Computed values

VSb3N5 in Cm was studied in LDA, where its N(E) within ~0.2 eV of E_F equals 0.254 states/eV per atom.
Within WC, the Sc-V-Ru compound Sc3VRu4 in R-3m, no. 166 (under biaxial strain of -1.5% in the (0001) plane) is found to have a N(E) within ~0.2 eV of E_F of 0.575 states/eV per atom.
Within r2SCAN, NiGe in C2/m (+1.5% biaxial strain in the (001) plane, other dimensions held) is found to have a N(E) within ~0.2 eV of E_F of 0.389 states/eV per atom, a strain-induced change in total energy of 6.196 meV/atom and a mean in-plane stress (negative in compression) of 4.779 GPa.
vanadium tungsten silicide (V6WSi) in Pm-3, no. 200 was studied in BEEF-vdW, where its N(E) within ~0.2 eV of E_F equals 0.864 states/eV per atom.
Within SCAN, the Nb-Mo-Ru compound Nb5MoRu4 in P4/mmm, no. 123 is found to have a N(E) within ~0.2 eV of E_F of 1.047 states/eV per atom.
Within HSE06, the Fe-Co-Pb compound FeCo2Pb in Fm-3m, no. 225 is found to have a N(E) within ~0.2 eV of E_F of 0.370 states/eV per atom, a spin polarization ratio near the Fermi energy of -40.29 %, a Voigt–Reuss–Hill shear modulus of 53.67 GPa, a Young's modulus (Voigt–Reuss–Hill average) of 137.6 GPa, a C11 of 160.8 GPa and a C12 of 77.22 GPa.
strontium gold antimonide (Sr4Au3Sb) in I4/mmm, no. 139 (+2% (001) biaxial strain, out-of-plane dimension fixed) was studied in r2SCAN+SOC, where its N(E) within ~0.2 eV of E_F equals 0.474 states/eV per atom, its strain-induced change in total energy equals 6.898 meV/atom and its mean in-plane stress (negative in compression) equals 1.846 GPa.
Ti4GaC2O in P-6m2, no. 187 was studied in OFR2, where its N(E) within ~0.2 eV of E_F equals 0.373 states/eV per atom.
Within r2SCAN, LaNiSn2 in Cmcm (+1.6% biaxial strain in the (001) plane, other dimensions held) is found to have a N(E) within ~0.2 eV of E_F of 0.453 states/eV per atom, a strain-induced change in total energy of 6.524 meV/atom and a mean in-plane stress (negative in compression) of 2.744 GPa.
iron cobalt nitride (Fe4Co4N) in I4/mmm, no. 139 (+3.6% [110]/[001] shear strain) was studied in r2SCAN, where its N(E) within ~0.2 eV of E_F equals 0.482 states/eV per atom, its spin polarization ratio near the Fermi energy equals -40.04 % and its largest local magnetic moment (spin contribution) equals 2.842 μ_B.
calcium iron carbide (CaFe2C2) in I4/mmm, no. 139 (external pressure of 2 GPa) was studied in LDA, where its N(E) within ~0.2 eV of E_F equals 0.514 states/eV per atom.
Pt3Mn4 in R3 (at 15 GPa) was studied in HSE12s (remark: not the ground state), where its N(E) within ~0.2 eV of E_F equals 0.371 states/eV per atom, its spin polarization ratio near the Fermi energy equals -29.76 % and its largest local magnetic moment (spin contribution) equals 4.422 μ_B.
Within PBEsol, the Mn-W-Fe compound Mn6WFe in Amm2, no. 38 (remark: doubtful) is found to have a N(E) within ~0.2 eV of E_F of 1.333 states/eV per atom, a spin polarization ratio near the Fermi energy of 4.00 % and a largest local magnetic moment (spin contribution) of 2.071 μ_B.
Within optB88-vdW, RhAgCu2 in Pmm2 is found to have a N(E) within ~0.2 eV of E_F of 0.704 states/eV per atom.
β-WB (+1.6% strain along the [010] axis, no transverse cell relaxation) was studied in AM05, where its N(E) within ~0.2 eV of E_F equals 0.416 states/eV per atom and its Fermi velocity averaged over the Fermi surface equals 6.442 10⁵ m/s.
Pd3Cu2In2 in R-3m (-1% biaxial strain in the (0001) plane) was studied in r2SCAN+SOC, where its N(E) within ~0.2 eV of E_F equals 0.336 states/eV per atom.